First-principles data

Cs2Te3 (space group No. 71) by LAK (remark: doubtful: it includes the strain energy of another functional's geometry) => ΔHf -0.9 eV atom⁻¹
Pb8S3SeTe4 (space group R-3m), neutral Se-on-S antisite, 32-atom cell by DFT-HSE06 => calculated max. energy gap near EF 0.941 eV, calculated occupied-unoccupied gap 0.941 eV
Rb2PuCl6 (10-10) (space group No. 164), 12.5 Å slab by PBEsol+U => net magnetization 0.4 Bohr magnetons per atom
Sc5Ga2Si (space group No. 69), neutral scandium-site vacancy (11-fold site), supercell size: 32 atoms, reference: pure elements by OFR2 (remark: doubtful: it includes the strain energy of another functional's geometry) => formation energy E_f 2.1 eV
Ge2Si7C (11-20) (space group No. 160), 3.7 Å slab by DFT-HSE06 (remark: doubtful) => IP 5.0 eV
CaCoGa4 (space group Pmma) by DFT-PBEsol => bulk modulus B 81 GPa
WPd2 (100) (space group No. 71), 5.5 Å slab by DFT-r2SCAN => surface energy 2.2 J/m²
Rh3Ni2 (space group I4/mmm), neutral Ni-on-Rh antisite (next to 8 Ni and 4 Rh), 25-atom cell, Ni-rich by DFT-r2SCAN => formation energy E_f -0.4 eV
Y2MnGa3 (10-10) (space group No. 194), 4.8 Å slab by MACE-MPA-0 (machine-learned potential) => surface energy 1.0 J/m²
Lu2O2Se (space group P-3m1), (11-20) surface, 7.4 Å film by DFT-r2SCAN => IP 4.7 eV
PdNiCu4 (space group P4/mmm) by DFT-PBEsol => wavenumber of the lowest-lying optical phonon at the Brillouin zone centre (negative if imaginary) 97.38 cm⁻¹
ordered In0.75Ga0.25P0.25Sb0.75 (11-20) (space group No. 160), 6.6 Å slab by DFT-HSE06 => calculated minimum direct energy gap 1.086 eV
Ti6Cu4InPb5 (space group No. 38) by r2SCAN+rVV10 => density of states N(E) averaged over approximately EF ± 0.4 eV 0.721 states/eV per atom
CdIn4As4Se (space group No. 160) by DFT-HSE06 => lattice parameter along the a axis 4.321 Å, c-axis length 53.09 Å, theoretical density 5.514 g cm⁻³, mean nearest-neighbour distance 2.631 Å, shortest interatomic distance d_min 2.608 Å
ordered Cd0.75Zn0.25Se0.75Te0.25 (space group No. 160), neutral antisite selenium on the tellurium sublattice, supercell size: 32 atoms, reference: pure elements by PBEsol+D3(BJ) (remark: doubtful: it includes the strain energy of another functional's geometry) => formation energy E_f -0.3 eV
Ti2ZnO (001) (space group No. 63), 10.3 Å slab by DFT-r2SCAN => workfunction 3.6 eV
Co2Pt3Mn4 (space group No. 12) by PBEsol+DMFT => max. long-lived d moment (PM state) 3.460 μB, maximum equal-time d-shell moment 3.648 μB
HfPd5Zn (space group No. 123), neutral antisite zinc on the hafnium sublattice, supercell size: 28 atoms, reference: pure elements by DFT-r2SCAN => formation energy E_f 2.6 eV
K2BeO2 (010) (space group No. 14), 11.5 Å slab by DFT-PBEsol => mean nearest-neighbour distance 1.937 Å, film thickness measured between the outermost atomic centers 10.28 Å, shortest interatomic distance d_min 1.483 Å
Hf3TaFe4 (110) (space group No. 123), 8.7 Å slab by DFT-PBEsol => net magnetization 0.1 Bohr magnetons per atom
Ti7Sn4 (space group No. 166) by r2SCAN+D3(BJ)-ATM => density of states N(E) averaged over approximately EF ± 0.4 eV 0.946 states/eV per atom
Sn4S6SeTe (space group Cm), In substituting for Sn (next to 5 S and 1 Te), 1 in 8 by DFT-HSE06 => calculated max. energy gap near EF 0.311 eV, calculated occupied-unoccupied gap 0.000 eV, total spin moment per cell 1 μB, largest local spin magnetic moment μ_spin 0.466 μB
Zr2Ni2Sb, film, in (100) orientation,, around 10 Å in thickness, indices relative to the ordered structure's axes by DFT-PBEsol => workfunction 3.6 eV
CaPtGe (space group No. 157), neutral antisite calcium on the platinum sublattice (next to 6 Ca and 3 Ge), supercell size: 27 atoms, reference: pure elements by DFT-PBEsol => formation energy E_f 3.0 eV
ScHfAg (001) (space group No. 62), 12.0 Å slab by rMS-RPBEl => density of states N(E) averaged over approximately EF ± 0.2 eV 1.581 states/eV per atom
SrCa2Zn3 (110) (space group No. 123), 7.8 Å slab by DFT-HSE06 (remark: doubtful: it includes the strain energy of another functional's geometry) => surface energy 0.7 J/m²
WMoC (space group No. 164) by DFT-HSE06 => density of states N(E) averaged over approximately EF ± 0.2 eV 0.387 states/eV per atom
CaCuSb (11-20) (space group No. 194), 6.6 Å slab by DFT-HSE06 (remark: doubtful: this k-mesh is coarse for a metal) => IP 4.5 eV
NbNi7 (space group No. 187), substitutional copper impurity at the nickel site (site 3 of 3), 1 out of 21 by DFT-HSE06 => density of states N(E) averaged over approximately EF ± 0.4 eV 0.560 states/eV per atom
MoVS4, As substituting for S (next to 2 Mo and 1 V) in a sheet, 1 in 24 by DFT-PBEsol => density of states N(E) averaged over approximately EF ± 0.4 eV 0.548 states/eV per atom
ScSbSe3, substitutional cadmium impurity at the antimony site in a sheet, 1 out of 4 by SOGGA (remark: doubtful) => workfunction 5.9 eV
Sn2Ge3Si7 (space group Pm), Ga substituting for Ge (site 2 of 3), 1 in 6 by DFT-HSE06 (remark: doubtful: it includes the strain energy of another functional's geometry) => energy of substitution 0.5 eV